First-principles data

formula  space group  functional  average volume per atom [Å³/atom]
ScIn15Te8Se16  Cm  HSEsol  34.0
HfBi  Cmcm  r2SCAN  24.6
Ca2PF  Pmmn  r2SCAN  21.2
PbTeSe3  P21/c  r²SCANh  31.7